Crystal	Symmetry	Theory	Formation energy per atom [eV/atom]	experiment
TlF	Fm-3m, cubic	rev-vdW-DF2	-1.75	formation enthalpy = -326 kJ/mol, or -1.69 eV/atom (NaCl type)
HF·H2O	P3, trigonal	r2SCAN+rVV10	-1.32	-